First-principles data

We ran DFT (r2SCAN) on the (110) surface of Tl2Pd2O5 (space group P42/mmc) and found that its work function is 5.7 eV.
When the (100) surface of Pd19Pt2Au6O30 (space group Immm) is calculated with DFT (r2SCAN), the work function is 5.6 eV.
When the (116) surface of PdAgAu (space group I41/amd) is calculated with DFT (r2SCAN), the work function is 4.9 eV.
When the (015) surface of Nb3W (space group Immm) is calculated with DFT (r2SCAN), the work function is 3.9 eV.
When a (01-12)-oriented surface of ScTi2Ru3 intermetallic (space group P-3m1, #164) is calculated with DFT (r2SCAN), the work function is 4.2 eV.
When the (170) surface of HfCoAl2 (space group Cmcm) (no spin) is calculated with DFT (r2SCAN), the work function is 3.8 eV.
We ran DFT (r2SCAN) on half-Heusler TiFeSb(210) surface and found that its work function is 3.9 eV.
When a (10-10)-oriented surface of bismuth palladium telluride BiPd3Te2 (space group P6_3/mmc, #194) is calculated with r2SCAN+rVV10, the work function is 4.8 eV.
When a (101)-oriented surface of scandium carbide Sc3C4 (space group P4/mnc, #128) is calculated with DFT (r2SCAN), the work function is 2.4 eV.
When the (121) surface of Li2Rh3Si5 (space group Ibam) is calculated with DFT (r2SCAN), the work function is 4.1 eV.
We ran DFT (PBEsol) on a (010)-oriented surface of lanthanum palladium sulfide La5Pd4S (space group Immm, #71) and found that its work function is 2.6 eV.
We ran DFT (r2SCAN) on the (201) surface of Ga8Sn2O15 (space group C2/c) and found that its work function is 4.8 eV.
We ran DFT (r2SCAN) on a (11-20)-oriented surface of Nb3Mo4 intermetallic (space group R-3m, #166) and found that its work function is 4.5 eV.
When the (111) surface of AgZn3 (space group Pm-3m) is calculated with DFT (r2SCAN), the work function is 4.6 eV.
When zeta-V4C3(10-17) surface is calculated with DFT (r2SCAN), the work function is 4.4 eV.
When a (01-12)-oriented surface of terbium aluminum germanide TbAl2Ge2 (space group P-3m1, #164) is calculated with DFT (r2SCAN), the work function is 4.2 eV.